- monoclinic V2WTaGeSi (Pm, monoclinic): r²SCAN mean distance from the W site to its 5 nearest neighbours 2.585 Å
- W2Pt2S6TeSe (Cm): PBEsol mean distance from the W site to its 5 nearest neighbours 2.430 Å